Computed values

| Formula | Symmetry | Case | Method | Remark | ΔHf [eV atom⁻¹] |
|---|---|---|---|---|---|
| tetragonal NbRbCsCl4Br2 | #119 | - | SG4 | - | -1.5 |
| rhombohedral BiSbTe3 | #160 | two-dimensional crystal, 1-layer | PET-OMAD-S+D3(BJ) (machine-learned potential) | - | 0.0 |
| Tl5BiTe4 | C2/m | - | LDA | doubtful: it includes the strain energy of another functional's geometry | -0.2 |
| Cs4Ga2H8ClF | I4/mmm | - | PET-MAD-S 1.6+D3(BJ) (machine-learned potential) | - | -0.6 |